DFT results

Q: What does time-dependent r2SCAN give for ZrTiCH in P3m1?
A: The main peak position of the TDDFT energy-loss function is 20.0 eV.

Q: What does PBEsol give for Nb6Cu4Ga3 in P212121?
A: The formation energy is -0.2 eV per atom.